{"formula": "NaMg₂AlSeS₃", "sg": "Cm", "xc": "PET-MAD-S 1.6 (machine-learned potential)", "K0 [GPa]": 48}
{"formula": "GdSeO₃Cl", "sg": "Pnma", "case": "F-on-O substitution (2-fold site), 1-in-12 replacement", "xc": "SevenNet-0 (machine-learned potential)", "substitution energy [eV]": -0.50}